crystal & space group & system & theory & remark & result \\
\hline
free pair of neutral technetium and tungsten atoms & - & lowest electronic state found, classical scattering, repulsive part of the potential, Tc projectile on a stationary W target, lab-frame energy & scalar-relativistic r²SCAN & not checked against measurements & nuclear contribution to the stopping cross section at 153 eV 322 eV Å²; nuclear contribution to the stopping cross section at 460 eV 665 eV Å²; nuclear contribution to the stopping cross section at 1533 eV 1330 eV Å²; nuclear contribution to the stopping cross section at 4598 eV 2260 eV Å² \\
WSi2 & I4/mmm, no. 139 & C11b structure, uniaxial tension along [100], all other stress components relaxed & GGA-PBEsol & - & true tensile stress at 1% strain 3.93 GPa; true tensile stress at 2.5% strain 9.37 GPa; true tensile stress at 5% strain 17.5 GPa; true tensile stress at 7.5% strain 24.4 GPa; true tensile stress at 10% strain 30.2 GPa; true tensile stress at 12.5% strain 34.9 GPa \\